monoclinic Mg4ZnO5 (C2/m, No. 12) was studied in PBEsol, where its K0 equals 166 GPa. LaY4Cu (P4/mmm) was studied in SevenNet-0 (machine-learned potential), where its K0 equals 42 GPa. CoNi2Zn3 (P4/mmm) was studied in PET-OMat-S (machine-learned potential), where its K0 equals 151 GPa. Bi2Sb2SeSTe4 (P2/m) was studied in PET-OMat-S+D3(BJ) (machine-learned potential), where its K0 equals 35 GPa. tetragonal Mg2Sc2Si2O (I4/mmm, No. 139) was studied in PBEsol, where its K0 equals 87 GPa. Within PBEsol, monoclinic ScAsSe3 (P21/m, No. 11) is found to have a K0 of 38 GPa. hexagonal LaAgAs (P63/mmc, No. 194) was studied in HSE06, where its K0 equals 78 GPa. Within PBEsol, MgScRh (I4mm) is found to have a K0 of 77 GPa. Within PBEsol, tetragonal Mg2Y3Lu (P4/mmm, No. 123) is found to have a K0 of 43 GPa. orthorhombic Zr2PtSi2 (Immm, No. 71) was studied in SevenNet-0 (machine-learned potential), where its K0 equals 170 GPa. trigonal ZrNbAlC (P-3m1, No. 164) was studied in SevenNet-0 (machine-learned potential), where its K0 equals 130 GPa. monoclinic Ag4Al (C2/m, No. 12) was studied in PBEsol, where its K0 equals 119 GPa. tetragonal K5AuO2Te (P4/mmm, No. 123) was studied in PBEsol, where its K0 equals 25 GPa. Li4Ba2Ca2Sb3As (Cm) was studied in PBEsol (remark: doubtful: it relaxed to a cell whose proportions differ from the given one's by over 8%), where its K0 equals 38 GPa. orthorhombic TaNb2AsSb2 (Imm2, No. 44) was studied in PBEsol, where its K0 equals 152 GPa. tetragonal Y2PSb (P4/mmm, No. 123) was studied in LDA, where its K0 equals 82 GPa. monoclinic Sn2Si5Ge (Pm, No. 6) was studied in GFN1-xTB (tight binding), where its K0 equals 79 GPa. Within PBEsol, rhombohedral BaAuZn2 (R-3m, No. 166) is found to have a K0 of 52 GPa. Within PET-OMAD-S (machine-learned potential), hexagonal Nb3GaC2 (P63/mmc, No. 194) is found to have a K0 of 188 GPa. Within PBEsol, CaNi2PtAl2 (Cmmm) is found to have a K0 of 127 GPa. triclinic LiSn2Cl5 (P1, No. 1) was studied in HSE06, where its K0 equals 5 GPa. monoclinic W5Ti3 (Pm, No. 6) was studied in MACE-MPA-0 (machine-learned potential), where its K0 equals 202 GPa. cubic Sc2TiAl (Fm-3m, No. 225) was studied in r2SCAN (remark: doubtful), where its K0 equals 72 GPa. Within PET-OMAD-S (machine-learned potential), monoclinic CuAlSeTe (Cc, No. 9) is found to have a K0 of 62 GPa. monoclinic Cs2NaGaI4 (P2/m, No. 10) was studied in PBEsol, where its K0 equals 14 GPa. Within PET-MAD-S 1.6 (machine-learned potential), tetragonal Y2LaGaN (P4/mmm, No. 123) is found to have a K0 of 73 GPa. rhombohedral Al7P3As4 (R3m, No. 160) was studied in PBEsol, where its K0 equals 78 GPa. Within PBEsol, Sc6Co4NiPd (I4/mmm) is found to have a K0 of 106 GPa. NiZrO3 (R-3) was studied in PET-OMat-S (machine-learned potential), where its K0 equals 155 GPa. Within PBEsol, tetragonal TiNiCu2 (P4/nmm, No. 129) is found to have a K0 of 170 GPa. Within rVV10, trigonal Pt3Se4Te2 (P3m1, No. 156) is found to have a K0 of 57 GPa. Within PBEsol, orthorhombic La2SSe2 (Immm, No. 71) is found to have a K0 of 45 GPa.